Calculated properties

Within transition-state theory on optB88-vdW//r2SCAN+rVV10, the reaction [C2H3O2]* + Ru(EtCp)2 → EtCp* + [C2H3O2]Ru(EtCp)* (Ru(EtCp)2 = bis(ethylcyclopentadienyl)ruthenium) at a full inhibitor layer of acetic acid (bound by AcOH → C2H3O2* + ½ H2; 7.6 per nm²) on clean ruthenium (0001) surface (surface cell area 1.57 nm², p = 10 Pa) (remark: not checked against measurements; from a constrained structure, not a true saddle; its electronic state is in doubt; with estimated vibrations) is found to have a common logarithm of the forward reaction rate coefficient (per second, from the adsorbed state) at 250 °C of -62.3.